Within vdW-DF2, In2GaSe3 (space group C2/m) (remark: doubtful: the gap is so narrow that the bands may be inverted) is found to have a hole mass (harmonic mean over directions) of 0.167 m_e.